DFT results

Compound & Symmetry & System & Functional & RI at 589 nm (incl. excitons) & lab value \\
\hline
CsPb2F5 & I4/mmm & -0.8% uniaxial strain along [100] & HSE06+BSE & 2.024 & - \\
Br4 Li1 Na1 Sr1 & Cm & - & HSE06+BSE & 1.871 & - \\
beta-tellurium trioxide & - & +1.6% uniaxial deformation along [0001], cell otherwise fixed & G0W0+BSE & 2.108 & - \\
rock-salt CaO & Fm-3m & - & HSE06+BSE & 2.055 & refractive index 1.837 (cubic, 293 K) \\
calcite-type gallium borate & - & - & HSE06+BSE & 1.958 & - \\
calcium thioaluminate & I422 & constrained to the SrAl$_2$S$_4$ lattice & HSE06+BSE & 2.375 & - \\
AgAlS2 & R-3m & - & G0W0+BSE & 2.744 & AgAlS2 (chalcopyrite, I-42d): refractive index 2.3 \\
ordered Mg$_{0.5}$Hg$_{0.5}$S & R$\bar{3}$m & +0.5% equibiaxial strain in (0001) & HSE06+BSE & 2.695 & - \\
TaNO & I4$_1$md & - & HSE06+BSE & 2.815 & - \\
Zn$_2$Sn$_2$GeO$_8$ & C2 & - & HSE06+BSE & 2.028 & - \\
Ba2HFI2 & P-4m2 & - & HSE06+BSE & 2.244 & - \\
ordered Mg$_{0.75}$Zn$_{0.25}$O & Pmmm & under 8 GPa pressure & HSE06+BSE & 1.889 & - \\
Cs$_2$Li$_4$Br$_5$Cl & I$\bar{4}$2m & under 1.5 GPa pressure & HSE06+BSE & 1.865 & - \\
SrCdSn$_2$O$_6$ & R3 & - & HSE06+BSE & 2.095 & - \\
ordered Mg$_{0.5}$Cd$_{0.5}$S & R3m & - & G0W0+BSE & 2.324 & - \\
ordered Ba$_{0.75}$Sr$_{0.25}$O & Cmmm & - & HSE06+BSE & 2.095 & - \\